CoPt2Cu in R-3m, rhombohedral was studied in r²SCAN, where its absorptive part ε2 of the interband dielectric function averaged from 800 to 2500 nm equals 42.
Sc4CuAuC2 in P-6m2, hexagonal was studied in r²SCAN, where its absorptive part ε2 of the interband dielectric function averaged from 800 to 2500 nm equals 18.